DFT results

B2GP-PLYP-D3(BJ)//ωB97X-D3(BJ) gives the gas-phase dissociative ionization e⁻ + SnCl2Br2 → SnCl2Br⁺ + Br + 2 e⁻ (remark: not checked against measurements) a thermochemical threshold at 0 K of 11.49 eV. r2SCAN predicts that As substituting for Si at the Σ9 (221)[1-10] symmetric tilt grain boundary in fluorite CoSi2 (solute replacing Si at 2.7 Å from the GB plane, coverage of 1 atom per 1.27 nm²) (remark: not checked against measurements) has a solute segregation energy, referenced to a substitutional site in bulk CoSi2 (negative values favour segregation) of 0.06 eV. r2SCAN predicts that tetragonal (P42/nmc) HfO2 with Gd on 12.5% of the cation sites and Nb on 12.5% of the cation sites (stress-free, one quasi-random Hf24Gd4Nb4O64 cell) (remark: not checked against measurements; the tetragonal cell is distorted, and is tetragonal only on average) has a direction-averaged optical permittivity of 4.82. a collision-limit estimate on PBE0-D3(BJ) gives the gas-phase reaction NbO(NEt2)3 → NbO(NEt2)2 + NEt2 (remark: not checked against measurements) a log10 of an upper bound on the high-pressure rate constant in s⁻¹ at 200 °C of -16.9, a log10 of an upper bound on the high-pressure rate constant in s⁻¹ at 300 °C of -10.4 and a log10 of an upper bound on the high-pressure rate constant in s⁻¹ at 400 °C of -5.8.